Simulation summary

When HfZnN2 (P3m1, #156) is calculated with AMSET without the carriers' screening of phonons (r2SCAN's bands fitted to HSE06's, with spin-orbit coupling), the electron mobility at 600 K (AMSET) is 9 cm² V⁻¹ s⁻¹, the peak n-type thermoelectric power factor S²σ at 600 K from AMSET is 25.3 μW/(cm K²), the AMSET thermopower at n = 10¹⁹ cm⁻³ and T = 600 K is -533 μV K⁻¹, the zT_max (n-type, 600 K, assumed κ_lat) is 0.99, the AMSET-calculated n-type mobility at 600 K along the axis with the second-highest mobility is 12 cm² V⁻¹ s⁻¹ and the polar optical phonon scattering rate of electrons in the pure crystal at 600 K is 189.6 per ps.

We ran AMSET without the carriers' screening of phonons (r2SCAN's bands fitted to HSE06's, with spin-orbit coupling) on LiGaS2 (Pna21) and found that its electron mobility at 600 K (AMSET) is 24 cm² V⁻¹ s⁻¹, its peak n-type thermoelectric power factor S²σ at 600 K from AMSET is 2.5 μW/(cm K²), its AMSET thermopower at n = 10¹⁹ cm⁻³ and T = 600 K is -262 μV K⁻¹, its zT_max (n-type, 600 K, assumed κ_lat) is 0.14, its AMSET-calculated n-type mobility at 600 K along the axis with the second-highest mobility is 25 cm² V⁻¹ s⁻¹ and its polar optical phonon scattering rate of electrons in the pure crystal at 600 K is 146.1 per ps.